DFT (PBE) predicts that monoclinic AlScO3 (No. 12) has an average nearest-neighbor distance around Sc (CN = 4) of 2.061 Å.
DFT (PBE) gives monoclinic MgScIn5HfO12 (No. 5) an average nearest-neighbor distance around Sc (CN = 4) of 2.091 Å and an average nearest-neighbor distance around In (CN = 4) of 2.094 Å.
DFT (PBEsol) gives monoclinic In2Sc3AlN6 (No. 8) an average nearest-neighbor distance around Sc (CN = 4) of 2.098 Å.
DFT (PBEsol) gives triclinic Ga2ScAlO6 (No. 1) an average nearest-neighbor distance around Sc (CN = 4) of 2.004 Å.